Formula & Case & Method & Remark & Electron energy at which the ionization cross section peaks [eV] \\
\hline
gaseous Si2H4 & name: disilene & binary-encounter-Bethe (BEB) theory on G0W0 levels//ωB97X-D3(BJ) & not checked against measurements & 52 \\
gaseous InMe2(OPh) & name: dimethyl(phenoxo)indium & binary-encounter-Bethe (BEB) theory on G0W0 levels//ωB97X-D3(BJ) & not checked against measurements & 74 \\
gaseous Se(NEt2)(OH) & name: (diethylamido)(hydroxo)selenium & binary-encounter-Bethe (BEB) theory on G0W0 levels//ωB97X-D3(BJ) & not checked against measurements & 73 \\
gaseous SiClBr3 & name: tribromochlorosilane & binary-encounter-Bethe (BEB) theory on G0W0 levels//ωB97X-D3(BJ) & not checked against measurements & 63 \\
gaseous PCl2Br & name: bromodichlorophosphine & binary-encounter-Bethe (BEB) theory on G0W0 levels//ωB97X-D3(BJ) & not checked against measurements & 64 \\
gaseous TeHF & name: fluorohydridotellurium & binary-encounter-Bethe (BEB) theory on G0W0 levels//ωB97X-D3(BJ) & not checked against measurements & 70 \\
gaseous TeMe(NiPr2) & name: (diisopropylamido)(methyl)tellurium & binary-encounter-Bethe (BEB) theory on G0W0 levels//ωB97X-D3(BJ) & not checked against measurements & 68 \\
gaseous HNEtMe & name: ethylmethylamine & binary-encounter-Bethe (BEB) theory on G0W0 levels//ωB97X-D3(BJ) & not checked against measurements & 74 \\
gaseous SbO(OH)2 & name: dihydroxooxoantimony & binary-encounter-Bethe (BEB) theory on G0W0 levels//ωB97X-D3(BJ) & not checked against measurements & 84 \\
gaseous CI4 & name: tetraiodomethane & binary-encounter-Bethe (BEB) theory on G0W0 levels//ωB97X-D3(BJ) & not checked against measurements & 54 \\
gaseous AlCl(OH) & name: chloro(hydroxo)aluminium & binary-encounter-Bethe (BEB) theory on G0W0 levels//ωB97X-D3(BJ) & not checked against measurements & 69 \\
gaseous SnCl3(NCO) & name: trichloro(isocyanato)tin & binary-encounter-Bethe (BEB) theory on G0W0 levels//ωB97X-D3(BJ) & not checked against measurements & 74 \\